DFT results

Sr6RhGa2(10-10) (P-62m, hexagonal), 15.3 Å film by r²SCAN+SOC (remark: doubtful: it includes the strain energy of another functional's geometry) -> γ_surf 0.51 J/m2
Cs2GeCl5Br (I4mm, tetragonal) by GGA-PBEsol -> polycrystalline shear modulus in the Voigt-Reuss-Hill approximation 6.14 GPa, E_VRH 15.57 GPa, stiffness matrix element C11 20.76 GPa, stiffness matrix element C12 5.45 GPa, stiffness matrix element C13 7.94 GPa
LaLu5N6 (C2/m, monoclinic) by GGA-PBEsol -> N(E) within ~0.4 eV of EF 0.080 states/eV per atom, polycrystalline shear modulus in the Voigt-Reuss-Hill approximation 126.6 GPa, E_VRH 304.6 GPa, highest Γ-point phonon frequency of the simulation cell 578.2 1/cm, polycrystalline Poisson's ratio ν (Hill average) 0.203, speed of sound (longitudinal, polycrystalline) 5.569 km/s
Sc2Ni6B (Fm-3m, cubic) by HSE -> calculated bandgap energy 0.00 eV
carborundum (Cm, monoclinic), P_Si center (site 7 of 7), 7.14% P by HISS -> N(E) within ~0.4 eV of EF 0.078 states/eV per atom
Mg2RhIn3 (Pmma), neutral Mg-on-In antisite (8-fold site), 24-atom cell by r²SCAN -> N(E) within ~0.4 eV of EF 0.357 states/eV per atom
Hf2SnSe6, 2D form by sX-LDA -> ionisation energy 6.50 eV
Pb6SSe3Te2 (C2/m, monoclinic) by r²SCAN -> lattice parameter a 7.674 Å, cell length b 13.32 Å, lattice parameter c 7.675 Å, lattice parameter β (conventional cell) 109.6 deg
FeB4 (P63/mmc), Al substituting for B (7-fold site), 1 in 32 by r²SCAN (remark: doubtful) -> net magnetic moment of the simulation cell (spin only) 10.27 μB, highest spin moment of any atom 1.981 μB
TiNb6Ga (Amm2, orthorhombic), Hf_Ti center, 1 in 4 by r²SCAN+rVV10 -> N(E) within ~0.4 eV of EF 0.983 states/eV per atom
CrIrGa2 (Fm-3m), (110) surface, 6.4 Å film by HSE -> N(E) within ~0.2 eV of EF 0.321 states/eV per atom, degree of spin polarisation around EF -3.51 %, highest spin moment of any atom 3.769 μB
FePdAl2(110) (P4/mmm, tetragonal), 8.3 Å film by BEEF-vdW -> N(E) within ~0.2 eV of EF 0.655 states/eV per atom, degree of spin polarisation around EF -27.11 %, highest spin moment of any atom 1.590 μB